ZIS (ZnIn2S4), ultrathin sheet by LDA (remark: doubtful) => work function 6.69 eV
palladium silicide (Pd2Si) (P-62m, hexagonal), (10-10) facet, d_slab = 17.0 Å by GGA-PBE => work function 4.67 eV; vs lab value: Pd2Si (P-62m): work function = 5.1 eV
Al3CuNi (P3m1, trigonal), (11-20) facet, d_slab = 8.1 Å by LDA => work function 4.85 eV
lonsdaleite (carbon), (0001) facet, H-terminated 10.4 Å slab by HSE06@PBE => EA 0.69 eV
KLaO6Zr2 (P4/mmm, tetragonal) by r²SCAN+D3(BJ)-ATM => atomic volume 14.0 Å^3/atom
ZrTi4N5 (C2/m), neutral N vacancy (next to 6 Ti), 30-atom cell, from the pure elements by r²SCAN => formation enthalpy 3.19 eV
AgAu7 (Fm-3m, cubic), neutral vacancy on the Ag sublattice (VAg), supercell size: 32 atoms by r²SCAN => average displacement of first-nearest-neighbor atoms away from the defect site -0.047 Å, max. displacement of host atoms 0.047 Å
SnSb2S2Te2, neutral S-on-Te antisite (next to 3 Sb) in a sheet, under -0.5% of biaxial strain in its plane, 28-atom cell by GGA-PBEsol => thickness between the outermost atoms 10.14 Å, average displacement of first-nearest-neighbor atoms away from the defect site -0.050 Å, max. displacement of host atoms 0.063 Å
KNaNbO6Sb (F-43m, cubic) by GGA-PBE => ρ 4.867 g/cm³, mean nearest-neighbor separation 2.158 Å, unit-cell parameter a 7.983 Å, mean nearest-neighbour (NN) distance of potassium for a coordination number of 12 2.822 Å, mean nearest-neighbour (NN) distance of sodium for a coordination number of 12 2.822 Å
CGe3Si4 (P-43m, cubic), neutral vacancy on the Ge sublattice (VGe), supercell size: 32 atoms, reference: pure elements by RPBE (remark: doubtful: it includes the strain energy of another functional's geometry) => formation enthalpy 1.45 eV
FeMnNi2 (I-4m2, tetragonal), (1 0 0) facet, d_slab = 3.5 Å by GGA-PBEsol (remark: not the ground state; doubtful) => density of states within about 0.2 eV of the Fermi energy 1.029 states/eV per atom
ZrTiC2 (Pmmn), (010) surface, 6.8 Å film by GGA-PBEsol => work function 4.17 eV
CdMg2 (Cmcm, orthorhombic), (0 0 1) facet, d_slab = 10.1 Å by SevenNet-0 (machine-learned potential) => surface energy per unit area 0.49 J m⁻²
3R-MoS2 (R3m), sheet, 5 layers by r²SCAN+rVV10 => cleavage energy Ecl 0.38 J m⁻²
VZr3 (Fm-3m, cubic) by GGA-PBEsol => net magnetization 0.47 μ_B/atom
zinc-blende GeSi (F-43m, cubic), (1 1 0) facet, H-terminated 7.9 Å slab by HSEsol => computed smallest valence-to-conduction band gap at the same k-point 1.848 eV
rhombohedral antimony(III) telluride, neutral Sb interstitial (Sb_i), supercell size: 35 atoms by r²SCAN+D3(BJ) => max. displacement of host atoms 0.960 Å
Heusler AlCo2V, neutral vacancy on the Co sublattice (v_Co), supercell size: 32 atoms, reference: pure elements by r²SCAN+rVV10 (remark: doubtful: it includes the strain energy of another functional's geometry) => formation enthalpy 2.11 eV
AsP2Sb (P1, triclinic), ultrathin sheet, N = 2 layers by LDA (remark: doubtful: the gap is so narrow that the bands may be crossed or inverted) => computed Eg 0.07 eV
geikielite (magnesium metatitanate), (0001) facet, d_slab = 14.0 Å by r²SCAN => EA 1.63 eV
Cd3MgO6Zn2 (P3m1, trigonal) by MACE-MPA-0 (machine-learned potential) => heat of formation -1.49 eV atom⁻¹
CoFe2Mn (P4mm, tetragonal), (1 1 0) facet, d_slab = 7.9 Å by MEAM (force field) => surface energy per unit area 1.97 J m⁻²
hexagonal sodium bismuthide (P63/mmc, hexagonal), neutral vacancy on the Na sublattice (VNa), supercell size: 24 atoms by r²SCAN+D4 (remark: doubtful: the moment doesn't fit the electron count, so bands are partly filled on this k-mesh) => total spin moment per cell 0.840 μ_B, largest atomic spin magnetic moment 0.101 μ_B
chalcopyrite BeP2Sn, (1 1 0) facet, d_slab = 7.6 Å by HSE06@PBE => computed smallest valence-to-conduction band gap at the same k-point 1.670 eV
CaO2TeTi (P3m1, trigonal), (11-20) facet, d_slab = 3.7 Å by GGA-PBE => E_vac − E_VBM 4.73 eV
L12 PtNi3 (Pm-3m), (111) surface, 10.6 Å film by PW91 => degree of spin polarisation around EF -75.34 %, largest atomic spin magnetic moment 0.777 μ_B
Co3Ni2Ru (Pmmm, orthorhombic), (1 1 0) facet, d_slab = 4.1 Å by r²SCAN (remark: doubtful) => work function 5.03 eV
TaWN2 (P-6m2), (11-20) surface, 7.3 Å film by GGA-PBE => surface energy per unit area 2.13 J m⁻²
ZrTa2C3 (P-3m1), neutral C vacancy (next to 6 Ta), 24-atom cell by GGA-PBEsol => average displacement of first-nearest-neighbor atoms away from the defect site 0.052 Å, max. displacement of host atoms 0.053 Å
WSeS (P-6m2), neutral W vacancy (next to 3 S and 3 Se), 36-atom cell by r²SCAN (remark: doubtful) => total spin moment per cell 0.231 μ_B, largest atomic spin magnetic moment 0.050 μ_B
tungsten dioxide (WO2), P incorporated on the O sublattice (PO) in a sheet, 4.17% P-doped by r²SCAN (remark: doubtful: the moment doesn't fit the electron count, so bands are partly filled on this k-mesh) => total spin moment per cell 0.555 μ_B, largest atomic spin magnetic moment 0.027 μ_B
Co2Fe3 (Fmmm, orthorhombic) by PET-OMat-S (machine-learned potential) => GH 84.57 GPa, Hill Young's modulus EH 217.2 GPa, νH 0.284, aggregate compressional wave velocity VP 5.820 km/s, polycrystalline shear wave velocity 3.194 km/s, Debye temperature from elastic wave velocities 470.6 K